Simulation summary

r²SCAN+rVV10 run on I4/mcm Ta5Si3(110) on Fm-3m VH2(110) finished: separation work = 3.75 J m⁻², smallest cross-interface atomic separation = 1.89 angstrom, contact potential difference = 0.309 eV
r²SCAN+rVV10 with HSE06 band edges run on trigonal Mg3Sb2 (10-11) with a tetragonal MgF2 (101) overlayer finished: ΔEv (MgF2 relative to Mg3Sb2) = -7.41 eV, ΔEc (MgF2 relative to Mg3Sb2) = 1.71 eV
r²SCAN+rVV10 run on cubic ZnTe (110) with a cubic Nb (110) overlayer (remark: this method failed a lab check: work of separation) finished: separation work = 1.91 J m⁻²
r²SCAN+rVV10 run on 1L-ZrS3 supported on Mg (10-10) (remark: the sheet didn't stay whole) finished: work of separation without relaxation = 1.69 J m⁻², interlayer spacing at the contact = 1.94 angstrom, work function Φ of the contact = 3.78 eV, vacuum-level shift ΔE_vac upon sheet adsorption = 1.08 eV
an optimally tuned hybrid with spin-orbit coupling run on 2H delafossite AlCuO2 finished: calculated band gap = 4.06 eV
DFT (r2SCAN) run on trigonal N4Y3Zr2 [P-3m1] finished: largest atomic magnetic moment = 0.12 Bohr magnetons, saturation magnetization = 0.00 T, modulus of the electron spin polarization P(EF) = 0.00 %
r²SCAN+rVV10 run on monoclinic NdNbO4 (110) with a tetragonal Hf3Te2 (001) overlayer finished: smallest cross-interface atomic separation = 3.08 angstrom, interface dipole potential step ΔV = 0.0226 eV
r²SCAN+rVV10 run on monoclinic As2Te3 (100) with a tetragonal TiAl (110) overlayer finished: smallest cross-interface atomic separation = 2.43 angstrom, interface dipole potential step ΔV = -0.298 eV
DFT (PBEsol) run on SrNi4Sn2 [I4/mcm] finished: density = 7.99 g/cc, energy relative to the most stable decomposition products = -12 meV per atom, N(EF) = 0.67 per eV per atom
DFT (r2SCAN) run on hexagonal Co2CuGe2 [P-6m2] finished: V/N = 13.2 A^3/atom
r²SCAN+rVV10 run on orthorhombic ZrPtGe (101) with a cubic Na (111) overlayer finished: separation work = 1.48 J m⁻², smallest cross-interface atomic separation = 2.78 angstrom, contact potential difference = -1.96 eV
r²SCAN+rVV10 run on cubic CaO (100) with a cubic Mo (100) overlayer (remark: this method failed a lab check: work of separation) finished: separation work = 1.28 J m⁻²
r²SCAN+rVV10 run on P-3m1 ZrTe2(0001) on C2/c BiO2(11-1) finished: smallest cross-interface atomic separation = 3.19 angstrom, interface dipole potential step ΔV = -0.114 eV
r²SCAN+rVV10 run on rhombohedral RbTbSe2 (10-14) with a cubic CdSe (110) overlayer finished: separation work = 0.542 J m⁻², smallest cross-interface atomic separation = 2.71 angstrom, interface dipole potential step ΔV = 1.29 eV
r²SCAN+rVV10 with HSE06 band edges run on cubic PbSe (110) with a cubic Mg2Ge (110) overlayer, lattice match 3 finished: ΔEv (Mg2Ge relative to PbSe) = 0.812 eV, ΔEc (Mg2Ge relative to PbSe) = 0.923 eV
r²SCAN+rVV10 run on P4/mmm TiAl(001) on I-42d MgGeAs2(110) (remark: this method failed a lab check: work of separation) finished: separation work = 3.17 J m⁻²
r²SCAN+rVV10 with HSE06 band edges run on tetragonal SnO2 (100) with a cubic CdO (100) overlayer, lattice match 2 finished: ΔEv (CdO relative to SnO2) = 1.43 eV, ΔEc (CdO relative to SnO2) = -0.546 eV
r²SCAN+rVV10 with HSE06 band edges run on I41/a CaMoO4(001) on I4/mmm Ba2ZrS4(001) finished: ΔEv (CaMoO4 relative to Ba2ZrS4) = -3.02 eV, ΔEc (CaMoO4 relative to Ba2ZrS4) = 0.439 eV
r²SCAN+rVV10 run on P-3m1 Ni2In3(10-10) on F-43m TiCoSb(110) (remark: this method failed a lab check: work of separation) finished: separation work = 2.27 J m⁻²
r²SCAN+rVV10 run on cubic InP (110) with a cubic ThNiSn (110) overlayer finished: separation work = 1.69 J m⁻², smallest cross-interface atomic separation = 2.31 angstrom, interface dipole potential step ΔV = -1.09 eV
r²SCAN+rVV10 run on P4/ncc Sr3SiO5(101) on P63/mmc MoTe2(0001) finished: separation work = 0.470 J m⁻², smallest cross-interface atomic separation = 2.89 angstrom, interface dipole potential step ΔV = -0.407 eV
r²SCAN+rVV10 run on tetragonal CaO2 (001) with a cubic SmRh (100) overlayer finished: smallest cross-interface atomic separation = 2.13 angstrom, interface dipole potential step ΔV = 0.210 eV
r²SCAN+rVV10 with HSE06 band edges run on cubic CdTe (110) with a rhombohedral CdCN2 (11-20) overlayer finished: ΔEv (CdCN2 relative to CdTe) = -0.586 eV, ΔEc (CdCN2 relative to CdTe) = 1.72 eV
r²SCAN+rVV10 run on P-6m2 NbN(10-10) on Pm-3m BaZrO3(100) (remark: this method failed a lab check: work of separation) finished: separation work = 1.92 J m⁻²